Simulation summary

Compound & Space group & Case & Theory & Remark & Result \\
\hline
gas-phase dissociation Si(OtBu)2 → Si(OtBu) + OtBu & - & - & ωB97M-V//ωB97X-D3(BJ) & not checked against measurements & bond dissociation energy at 0 K 4.86 eV \\
interstitial hydrogen in amorphous indium zinc oxide (In:Zn = 1:2) & - & 156-atom sample no. 3, Fermi level at the conduction band minimum, against ½H2 & HISS & a learned potential made the glass; not checked against measurements; includes a lasting rearrangement of the glass & formation energy at the most stable site (charge -1, as a hydroxyl beside two trapped electrons) -0.62 eV \\
Si(111), with one H on each top Si atom & - & etch step (*Si)SiH(OH)2 + HF(g) + H2O(g) → *SiH + H2O(g) + SiHF(OH)2(g) (HF breaking the last Si-Si back bond, with H2O as the proton's relay), 1.15 nm² cell & transition-state theory on ωB97M-V//r²SCAN+rVV10 & r2SCAN+rVV10 missed its lab check on barriers; a lower path may exist & log10 of the rate constant of crossing the barrier in s⁻¹ (from the adsorbed state, 25 °C) -18.6; log10 of the rate constant of crossing the barrier in s⁻¹ (from the adsorbed state, 250 °C) -5.7; log10 of the rate constant of crossing the barrier in s⁻¹ (from the adsorbed state, 600 °C) 1.2 \\
Ti5Si3 & P63/mcm & Co migration by the interstitial mechanism & optB86b-vdW on r²SCAN geometries & not checked against measurements & migration barrier (along [001]) 0.44 eV; upper bound on the migration barrier (in all three dimensions) 2.33 eV; solution energy at the highest saddle (against bulk Co) 0.74 eV \\
thermal ALD of CoSi2 on Si-terminated CoSi2(111) from Co(Me-amd)2, then SiH3N(CH3)2 & - & doses: 10 Pa for 2 s then 100 Pa for 10 s, with 5 s purges, Me-amd: N,N'-dimethylacetamidinate & a mean-field microkinetic model on rev-vdW-DF2 (worse than guessing on published processes) & this model missed its lab check; growth from the precursor alone may be false; the precursor already loosens a ligand as it lands; the model has no sink for the precursor's carbon, so any that stays limits growth; no growth of CoSi2, with solid C favoured; that may be false, as this functional puts deposition too far uphill & net Co growth per cycle (100 °C) 0.00 atoms/nm²; net Si growth per cycle (100 °C) 0.00 atoms/nm² \\
polar orthorhombic (Pca21) ZrO2 with Dy on 12.5% of the cation sites and compensating vacancies on 3.12% of the O sites & - & stress-free, one quasi-random Zr28Dy4O62 cell, uniform polarization reversal through the tetragonal structure & HSE06 on r²SCAN+rVV10 geometries & not checked against measurements; a more distorted form of the stress-free polar phase is lower; the reversed state isn't stable & barrier to reach the tetragonal phase 7.0 meV per formula unit \\
dissociative electron attachment to gas-phase HfH₂ yielding H⁻ and HfH & - & - & r²SCAN-D4//ωB97X-D3(BJ) & not checked against measurements & thermochemical threshold energy at 0 K 2.30 eV \\
bare Co(0001) vs. methylated a-SiO₂ as a SiOCH model (2.8 nm⁻² Si-CH₃, 1.4 nm⁻² OH) & - & initial uptake of bis(ethylcyclopentadienyl)ruthenium after the inhibitor aniline (100 Pa; a layer with a one-molecule gap in each cell wherever it stays), precursor at 10 Pa & transition-state theory on rev-vdW-DF2//r²SCAN+rVV10 (no better than guessing on published processes) & this method missed its lab check on sticking probabilities; first steps on ideal surfaces, not a film's selectivity; one patch of a glass that a learned potential made; the limits are for a further step that takes 1 s or no time; the slab may have a lower form; this approach missed its lab check on selectivity; uptake on Co(0001) may be too high; uptake on SiOCH is rough & lower limit of log10 of the uptake rate on Co(0001) over that on SiOCH (150 °C) 19.1; upper limit of log10 of the uptake rate on Co(0001) over that on SiOCH (150 °C) 22.0 \\
gas-phase dissociative ionization e⁻ + SiCl3(OtBu) → SiCl2(OtBu) + Cl⁺ + 2 e⁻ & - & - & B2GP-PLYP-D3(BJ)//ωB97X-D3(BJ) & not checked against measurements & thermochemical threshold energy at 0 K 17.62 eV \\
bare Mo(110) & - & surface Mo atom (bonded to 10 Mo, and to C of the adsorbate; level with the adsorbate-free surface's top heavy atom) beside the adsorbed product of the step Ru(dmbd)(CO)3 → Ru(dmbd)(CO)2* + CO* (dmbd = 2,3-dimethylbutadiene), coverage 0.89 per nm² & r²SCAN+rVV10 & the product may have lower forms & shortest bond length Mo-Mo 2.65 Å; longest bond length Mo-Mo 3.17 Å; bond length Mo-C (to the adsorbate) 1.97 Å \\
amorphous SiO₂ surface at a coverage of 4.1 OH per nm² & - & Si atom (in Cl2Si; bonded to 2 Cl, and to 2 O of the surface) of the adsorbed product of the step O-H* + O-SiCl3* → (O)2SiCl2* + HCl (earlier: SiCl4 binds at O-H and loses Cl as HCl), coverage 0.69 per nm² & r²SCAN+rVV10 & one small patch, and a learned potential made the glass; the surface is metastable, as it has a lower form; the product may have lower forms & bond length Si-Cl 2.02 Å; shortest bond length Si-O (to the surface) 1.62 Å; longest bond length Si-O (to the surface) 1.64 Å; height above the adsorbate-free surface's top heavy atom 0.5 Å \\
reduced-density amorphous InGaZnO₄ (ρ = 5.53 g cm⁻³) & - & Zn atom (with a share of the trapped electrons; neighbours O at 2.03, 2.05 and 2.09 Å; nearest metal In at 2.57 Å; 2.01 Å from the defect) at an O vacancy holding one H (charge -1; as H on metal; the missing O was bonded to 3 In and 1 Zn; nearest metals In at 1.7 Å, Zn at 2.0 Å, In at 2.5 Å, In at 2.7 Å and In at 2.8 Å) & r2SCAN & a learned potential made the glass; it may ionize in a larger cell; metals trap two of the electrons, and in HSE06 such forms are almost never as stable as charge +1 & gain of s electrons in the atom's sphere (relative to the same atom without the defect) 0.08 \\
Ta(N(CH₃)₂)2 on Si-terminated TaSi₂(10-12) & - & - & rev-vdW-DF2 & - & net Bader charge on the adsorbate 0.25 e; work function change on adsorption (one adsorbate per 1.53 nm²) -1.02 eV; highest harmonic wavenumber of the adsorbate 3004 cm-1 \\
monoclinic HfO₂(001) after amination, with bridge-bonded NH₂ at 3.8 nm⁻² and bridge-bonded OH at 3.8 nm⁻² & - & surface Hf atom (bonded to 5 O and N, and to O of the adsorbate; 1.2 Å below the adsorbate-free surface's top heavy atom) beside the adsorbed product of the step N-H* + MoO2Cl2 → N-MoO2Cl* + HCl, coverage 0.95 per nm² & r²SCAN on r²SCAN+rVV10 geometries & the surface is metastable, as it has a lower form; the product may have lower forms & Bader charge of Hf (ground state) 2.61 e; Bader charge of Hf (with the core hole, counting its charge) 2.75 e \\
rhombohedral moly disulfide & - & Ga replacing Mo (Ga_Mo) & DD-RSH-CAM & this method missed its lab check on levels & zero phonon line (electron capture at charge 0) 1.07 eV; relaxation energy (electron capture at charge 0) 0.06 eV; emission peak if radiative (electron capture at charge 0) 1.01 eV; emission width at 300 K (electron capture at charge 0) 0.14 eV \\
TiAl (titanium monoaluminide) & P4/mmm & S hopping between interstitial positions, in the fastest direction, along [001] & r²SCAN + harmonic transition-state theory & not checked against measurements; run without spin, though r2SCAN would give the crystal moments; most of the impurity would be trapped at vacancies, so a measured diffusivity would be lower & log10 of the diffusivity in m²/s (100 °C) -32.2; log10 of the diffusivity in m²/s (400 °C) -20.2; log10 of the diffusivity in m²/s (800 °C) -14.6; activation energy of diffusion (Arrhenius slope at 400 °C) 1.99 eV; log10 of the diffusion prefactor D0 in m²/s (400 °C) -5.3 \\
Li atom dissolved interstitially in amorphous AlN & - & Fermi level at mid-gap & r²SCAN+rVV10 on r²SCAN geometries & not checked against measurements; a learned potential made the glass & most stable charge state 1 e \\
V_O near the interface of orthorhombic Hf₀.₅Zr₀.₅O₂ with its (100) face on amorphous SiO₂ & - & 5.8 Å into the amorphous SiO2 from interface 2, at a site bonded to 2 Si & HISS & one site in one model; the same calculation in HSE06 missed its lab check & transition level above valence band of orthorhombic Hf0.5Zr0.5O2 (+2/0) 1.65 eV \\
wurtzite gallium mononitride & - & interstitial Ni atom (Niᵢ), net spin 1 μB at charge +1 and 0 μB at charge 0 & HSE06 + one-dimensional multiphonon theory & from an extrapolated curve; depends on where the coupling is taken; such values missed their lab check badly, and real capture can be far faster & direct multiphonon capture cross-section at 300 K (hole capture at charge 0) 2.1e-22 cm²; direct multiphonon capture cross-section at 150 K (hole capture at charge 0) 3.1e-23 cm²; direct multiphonon capture cross-section at 450 K (hole capture at charge 0) 1.9e-21 cm²; direct multiphonon capture coefficient at 300 K (hole capture at charge 0) 2.1e-15 cm³/s; activation energy of the capture cross-section near 300 K (hole capture at charge 0) 0.11 eV \\
amorphous Al2O3 with 7.2 OH per nm² & - & intact adsorbed benzotriazole, coverage 0.90 per nm² & r²SCAN on r²SCAN+rVV10 geometries & one small patch, and a learned potential made the glass; the surface is metastable, as it has a lower form & shift of the vacuum level by the adsorbate (relative to the adsorbate-free surface) -0.86 eV \\
Zr-alloyed SrTiO₃ perovskite with 1 Zr on the Ti sublattice per 4 formula units & - & (001) film clamped to the lattice of LaNiO3, space group P4, pseudocubic axes a ≤ b, single domain at 0 K and fixed strain & r²SCAN+rVV10 with PBEsol's Born charges and ε∞ & this method missed its lab check; for one orientation of the dopants; the cell is polar, so this may be a frozen ferroelectric's response; omits the quantum motion that keeps real SrTiO3 non-polar & mean static permittivity 49.3; static permittivity normal to the film 41.4; static permittivity along a 53.3; static permittivity along b 53.3; static permittivity along c 41.4 \\
gas-phase reaction Cu(mmp) → Cu + mmp & - & mmp: 1-methoxy-2-methyl-2-propoxo & a collision-limit estimate on ωB97M(2)//PBE0-D3(BJ) & not checked against measurements & log10 of an upper bound on the high-pressure rate constant in s⁻¹ (200 °C) -15.5; log10 of an upper bound on the high-pressure rate constant in s⁻¹ (300 °C) -9.9; log10 of an upper bound on the high-pressure rate constant in s⁻¹ (400 °C) -5.9 \\
hydrogenated amorphous silicon carbonitride (a-SiCN:H, 21 at.% H, Si₄₆N₃₂C₂₆H₂₈ cell) & - & one Ar atom & PBE0-D3(BJ) on r²SCAN+rVV10 geometries & not checked against measurements; the glass is a bond-switching model & solution energy at the lowest site (from the free gas, negative if bound, median over 5 cells) -0.16 eV \\
In-Ga-Zn oxide (amorphous, 3:1:2 metal atomic ratio) & - & O atom (bonded to 1 In, 1 Ga and 1 Zn; 2.98 Å from the defect) at an O vacancy (charge 0; the missing O was bonded to 2 In and 1 Ga; nearest metals Ga at 1.5 Å, In at 1.8 Å, In at 2.5 Å, Ga at 3.4 Å and Zn at 3.5 Å) & r2SCAN & such values missed their lab check; a learned potential made the glass & quadrupole coupling C_Q of ¹⁷O 5.22 MHz; field-gradient asymmetry η 0.55 \\
the gas-phase dissociative electron attachment e⁻ + Ru(allyl)2 → Ru(allyl)⁻ + allyl & - & - & CCSD(T)//ωB97X-D3(BJ) & not checked against measurements; a ground state's spin is unsure; lacks the spin-orbit correction & thermochemical threshold energy at 0 K 2.92 eV \\
amorphous LaAlO3 & - & reaction La-O + H2O → La-OH + H-O of one molecule with one La-O bond, at one 2.5 Å bond picked for a low transition state, with the attacked La bonded to 6 O, and the leaving O to 1 Al and 3 La at angles of 91°, 111° and 141° to the bond & r²SCAN+rVV10 & not checked against measurements; a learned potential made the glass; other bonds change too; the search is unsure in glasses with a metal & energy of the molecule beside the bond before it reacts (relative to the free gas and the empty glass) -0.92 eV \\
oxygen vacancy near the a-La₂O₃/a-SiO₂ interface & - & 2.4 Å into the amorphous La2O3 from interface 1, total charge +1, reaction: H in the O vacancy → the vacancy + H on a nearby anion & HSE06 + transition-state theory with a kT/h prefactor & one path at one site in one model; may include a change elsewhere in the stack; not checked against measurements & log10 of the zero-point-corrected forward rate per second (at 125 °C) -19.3; log10 of the zero-point-corrected forward rate per second (at 400 °C) -5.9; log10 of the zero-point-corrected reverse rate per second (at 125 °C) 4.4; log10 of the zero-point-corrected reverse rate per second (at 400 °C) 8.1 \\
Hg₂Mg & I4/mmm & r2SCAN structure & LAK + Boltzmann transport with a constant mean free path & the same calculation in r2SCAN missed its lab check; a component's sign depends on the scattering that is assumed & ordinary weak-field Hall coefficient at 295 K (negative if electron-like) (field along a) 0.983 ×10⁻¹⁰ m³/C; ordinary weak-field Hall coefficient at 295 K (negative if electron-like) (field along c) -1.90 ×10⁻¹⁰ m³/C; ordinary weak-field Hall coefficient at 295 K (negative if electron-like) (averaged over directions) 0.024 ×10⁻¹⁰ m³/C \\
clean GaAs(001)-c(4×4)β & - & reaction As2(g) → As2* (adsorption of a growth species), 1.28 nm² cell & r²SCAN+rVV10 & not checked against measurements; a bond of the slab itself opens; includes a rearrangement of the surface & adsorption energy (negative if bound) -1.15 eV \\
polar o-ZrO₂ co-doped on the cation sublattice with Zn (3.12%) and Mo (3.12%) & - & stress-free, one quasi-random Zr30ZnMoO64 cell & r²SCAN+rVV10 & - & mean Bader charge of Zn 1.41 e; mean Bader charge of Zr 2.69 e; mean Bader charge of Mo 2.85 e; mean Bader charge of O -1.33 e \\
adlayer of Cp on Si-terminated hexagonal MoSi2(10-11) & - & 1.07 nm² cell & rev-vdW-DF2 & not checked against measurements; the surface itself rearranges & mean formation energy per adsorbate (4.7 per nm², against CH4(g) and H2(g)) 5.88 eV \\
In-Ga-Zn oxide (amorphous, 1:3:6 metal atomic ratio) & - & Zn atom (bonded to 4 O at 1.92 to 2.12 Å), defect-free, quenched sample 3 & LAK on r²SCAN geometries & such values missed their lab check; a learned potential made the glass & quadrupole coupling C_Q of ⁶⁷Zn 28.2 MHz \\